DFT results

| Crystal | Space group | Case | Method | Result | measured |
|---|---|---|---|---|---|
| In4Ga3AlN8 | P-4 | (001) biaxial strain, ε = +3% | GFN1-xTB (tight binding) | volume 15.1 Å³ per atom | - |
| HfO2 | Pa-3 | - | DFT (PBEsol) | theoretical smallest direct gap 4.428 eV | HfO2 (phase not stated): smallest direct gap 5.9 eV |